According to GGA-PBEsol, ScWFe in Imma has a magnetic moment of 0.14 μB/atom.

At the GGA-PBEsol level, NiTlCsSe2 in Imm2, #44 shows a volume of 27.6 Å³/atom.

According to GGA-PBEsol, GaNiPdHf in F-43m, #216 has a formation energy of -0.64 eV/atom.

At the MS-PBEl level, NiIr3La2As4 in P-4m2, #115 (remark: doubtful: it includes the strain energy of another functional's geometry) shows a formation energy of -0.83 eV/atom.